## Pt(MeCp)Me3 adsorbed on a free monolayer of MoS2, 0.72 intact molecules per nm²
r2SCAN+rVV10 results
remark: not checked against measurements
adsorption energy E$_{ads}$ (negative = exothermic): -0.56 eV

## 2-atom Ti cluster on α-cristobalite SiO$_{2}$(101) at 4.9 F nm⁻², without surface reaction
HSE06+D3(BJ)//r2SCAN+rVV10 results
remark: the same calculation in r2SCAN+rVV10 missed its lab check; rests on an intact structure that is metastable against reacting with the surface; the flat form isn't level
energy of the heaped or upright form less the flat-lying form: 1.65 eV